InAlN$_{2}$ (indium aluminum nitride) [R-3m], (10-10) slab, thickness t = 3.6 Å by DFT-PBE → E$_{vac}$ − E$_{F}$ 4.4 eV
W-Al compound WAl$_{5}$ [P6$_{3}$22], (10-10) slab, thickness t = 12.6 Å by revPBE → E$_{vac}$ − E$_{F}$ 3.8 eV
rock-salt CdS [Fm-3m], (001) surface, 8.1 Å film by vdW-DF2 → E$_{vac}$ − E$_{F}$ 5.4 eV; vs experiment: CdS (P63mc): work function = 5.01 eV
hexagonal nickel antimonide (10-10) surface, thickness t = 10.3 Å by DFT-PBE → E$_{vac}$ − E$_{F}$ 4.5 eV
FeB-type TiSi [Pnma], (100) surface, 6.5 Å film by DFT-PBE → E$_{vac}$ − E$_{F}$ 2.9 eV
ScAl2In3N6 [C2/m], (010) surface, 14.1 Å film by DFT-PBEsol → E$_{vac}$ − E$_{F}$ 4.8 eV
Hf1 S2 Ta1 Te2, point defect $\mathrm{V_{Hf}}^{0}$ in a sheet, periodic cell with 36 atoms by DFT-PBEsol → E$_{vac}$ − E$_{F}$ 4.9 eV
FeSe (iron selenide), (10-10) surface slab, ~10 Å thick, outermost Se replaced by S by DFT-PBE → E$_{vac}$ − E$_{F}$ 5.1 eV
rock-salt ScSb [Fm-3m], (001) surface, 11.8 Å film by DFT-PBE → E$_{vac}$ − E$_{F}$ 4.3 eV
PdAuSn8 [C222], (100) surface, 13.2 Å film by DFT-PBEsol → E$_{vac}$ − E$_{F}$ 4.2 eV
ZrN (zirconium nitride), (10-10) surface slab, ~11 Å thick, outermost N replaced by P by DFT (LDA) → E$_{vac}$ − E$_{F}$ 5.0 eV
ScInN$_{2}$ (scandium indium nitride) [R-3m], (11-20) slab, thickness t = 4.9 Å by DFT-PBEsol → E$_{vac}$ − E$_{F}$ 4.0 eV
LiZn, (001) film, about 7 Å thick, with Mg for the outermost Li by DFT-PBE → E$_{vac}$ − E$_{F}$ 3.5 eV
MoSi2-type FeAl$_{2}$ (100) surface [I4/mmm], thickness t = 7.4 Å by DFT-PBE (remark: doubtful) → E$_{vac}$ − E$_{F}$ 4.2 eV
Li-In compound Li$_{5}$In$_{4}$ [P-3m1], (11-20) slab, thickness t = 9.4 Å by DFT (LDA) → E$_{vac}$ − E$_{F}$ 4.1 eV
IrPtGe$_{2}$ (iridium platinum germanide) [Pmc2$_{1}$], (010) slab, thickness t = 12.5 Å by DFT-PBE → E$_{vac}$ − E$_{F}$ 4.8 eV
tellurium-I (10-11) surface, thickness t = 14.8 Å by DFT-PBEsol → E$_{vac}$ − E$_{F}$ 5.2 eV; vs experiment: Te (P3121): work function = 4.73 eV (approximate, photoelectric threshold)
ZrTaC$_{2}$ (zirconium tantalum carbide) [P4/mmm], (110) slab, thickness t = 4.6 Å by DFT-PBEsol → E$_{vac}$ − E$_{F}$ 3.3 eV
Ge1 Si1 W1 (110) surface [I4mm], thickness t = 9.2 Å by DFT-PBE → E$_{vac}$ − E$_{F}$ 4.3 eV
Th-Pd-Sn compound ThPdSn [F-43m], (110) slab, thickness t = 11.9 Å by DFT-PBEsol → E$_{vac}$ − E$_{F}$ 3.5 eV
hcp nickel (10-10) surface, thickness t = 8.5 Å by r2SCAN+rVV10 → E$_{vac}$ − E$_{F}$ 4.9 eV; vs experiment: Ni (Fm-3m): work function = 5.15 eV (clean metal electrode)
Ti (titanium) [P6/mmm], (11-20) slab, thickness t = 9.0 Å by DFT-PBE → E$_{vac}$ − E$_{F}$ 4.4 eV; vs experiment: Ti (P63/mmc): work function = 4.33 eV (clean surface in vacuum)
Ge1 Pt1 Ru1 Si1 (001) surface [P2$_{1}$], thickness t = 14.8 Å by DFT-PBE → E$_{vac}$ − E$_{F}$ 4.3 eV
Ru (ruthenium), (10-10) surface slab, ~12 Å thick, outermost Ru replaced by Fe by DFT-PBEsol → E$_{vac}$ − E$_{F}$ 4.9 eV
Sc-Cd compound ScCd$_{3}$, (0001) surface slab, ~10 Å thick, outermost Cd replaced by Zn by HSEsol (remark: doubtful: this k-mesh is coarse for a metal) → E$_{vac}$ − E$_{F}$ 4.0 eV
beta-molybdenum disilicide (0001) surface [P6$_{2}$22], thickness t = 10.9 Å by DFT-PBEsol → E$_{vac}$ − E$_{F}$ 4.3 eV; vs experiment: MoSi2 (I4/mmm): work function = 4.73 eV
B6 C3 S2 Se1, point defect $\mathrm{S_{B}}^{0}$ (3-fold site) in a sheet, periodic cell with 36 atoms by DFT-PBEsol (remark: doubtful) → E$_{vac}$ − E$_{F}$ 3.3 eV
hexagonal sodium bismuthide (0001) surface [P6$_{3}$/mmc], thickness t = 14.4 Å by DFT (LDA) → E$_{vac}$ − E$_{F}$ 3.0 eV
Co1 Ge1 Ni1 Si1 (100) surface [P2$_{1}$], thickness t = 13.5 Å by PW91 → E$_{vac}$ − E$_{F}$ 4.6 eV
Fe-Co compound FeCo$_{4}$ [Immm], (001) slab, thickness t = 18.9 Å by vdW-DF-cx → E$_{vac}$ − E$_{F}$ 4.1 eV
bcc indium (001) surface, thickness t = 5.6 Å by DFT (LDA) (remark: doubtful) → E$_{vac}$ − E$_{F}$ 4.3 eV; vs experiment: In (I4/mmm): work function = 4.1 eV (approximate)
NbReSi$_{4}$ (niobium rhenium silicide) [C2/m], (100) slab, thickness t = 4.0 Å by DFT-PBE → E$_{vac}$ − E$_{F}$ 4.5 eV